DFT results

the sublimation 1/2 Hf2(C5H12N3)6Cl2(s) → HfC15ClH36N9(g) (C5H12N3 has SMILES CN(C)C(=[N-])N(C)C) (molecular crystal, space group P-1, 1 formula unit per primitive cell) was studied in r2SCAN-D4//rev-vdW-DF2 (remark: the same calculation in rev-vdW-DF2 missed its lab check on differences between like compounds), where its energy of sublimation in the static-lattice approximation equals 190.9 kJ/mol and its Δ$_{sub}$H at 298 K (approximated by static Δ$_{sub}$E − 2RT) equals 185.9 kJ/mol.